We ran HSE06 at r2SCAN's lattice on interstitial N in monoclinic HfO2 [P21/c] (charge +2, C1 symmetry, local vibrational mode: the highest of 2) (remark: its lab check passed, but had no case like this) and found that its harmonic vibrational frequency is 1169 cm-1.

We ran PBEsol at r2SCAN's lattice on a C$_{Si}$-Li$_{i}$ pair in alpha-quartz SiO$_{2}$ [P3$_{2}$21] (charge +1, C2 symmetry, local vibrational mode: the 2nd highest of 3, in a phonon gap) (remark: its lab check passed, but had no case like this) and found that its harmonic vibrational frequency is 923 cm-1.

When the band of the N-C stretch of CH2 bonded to C and N (mixed with the N-C stretch of CH3 bonded to N; skeletal bend at Si bonded to N and three Si; one mode per cell) at the reacting site after the step Si-H* + Hf(NEtMe)4 → Si-NEtMe* + HfH(NEtMe)3 on H-terminated Si(100)-(2×1) (one H per dimer atom) (in-plane cell area of 1.2 nm²) is calculated with DFT (PBEsol) (remark: the product may have lower forms), the harmonic frequency is 1181 cm-1.

When the band of the scissor of NH2 bonded to Si (one mode per cell) at the reacting site before the step N-H* + SiH2I2 → N-SiH2I* + HI on β-Si$_{3}$N$_{4}$(0001) with surface densities of 6.0 nm⁻² for NH$_{2}$ and 6.0 nm⁻² for NH (in-plane cell area of 1.5 nm²) is calculated with DFT (PBEsol) (remark: such values missed their lab check in r2SCAN+rVV10), the harmonic frequency is 1442 cm-1.

When C on N's site next to interstitial H in h-BN [P63/mmc] (at the measured lattice, charge 0, C3v symmetry, local vibrational mode: the only one, mainly a stretch of C-H) is calculated with RPBE, the harmonic vibrational frequency is 2928 cm-1.

We ran PBEsol at r2SCAN's lattice on the point defect C$_{O}$ in corundum (Al$_{2}$O$_{3}$) (charge -2, C1 symmetry, local vibrational mode: the highest of 2) (remark: its lab check passed, but had no case like this) and found that its harmonic vibrational frequency is 998 cm-1.

When a Ga$_{Ge}$-P$_{Ge}$ pair in Ge (at the measured lattice, charge 0, C3v symmetry, local vibrational mode: the highest of 2, 2-fold degenerate) is calculated with DFT (PBEsol), the harmonic wavenumber for a supercell of 64 lattice sites with single-k-point sampling is 334 cm-1.

We ran r2SCAN meta-GGA on a Si$_{Ga}$-N$_{i}$ pair in GaN (charge 0, Cs symmetry, local vibrational mode: the 9th highest of 11, in a phonon gap) (remark: its lab check passed, but had no case like this) and found that its harmonic vibrational frequency is 410 cm-1, its harmonic frequency ω with nitrogen-15 substituted for the defect's nitrogen-14 atom is 410 cm-1 and its wavenumber ν̃ in the harmonic approximation (Si-30 replacing Si-28 on the defect's Si site) is 406 cm-1.

We ran DFT (PBEsol) on the band of the O-H stretch of weakly hydrogen-bonded OH bonded to Si (one mode per cell) at the reacting site after the step O-H* + SiMe3(NMe2) → O-SiMe3* + HNMe2 on 4H-SiC(0001) passivated with one OH group per surface silicon (in-plane cell area of 1.0 nm²) (remark: an idealized termination; the product may have lower forms) and found that its harmonic frequency is 3535 cm-1.